First-principles data

a-InGaZnO4 at a low density of 5.53 g/cm³, Zn atom (bonded to 4 O at 1.91 to 1.98 Å), pristine structure from quench run 6
functional: r2SCAN with semicore states
remark: such values missed their lab check; a learned potential made the glass; the sign means little, as η is near 1
quadrupole coupling C_Q of ⁶⁷Zn: 13.0 MHz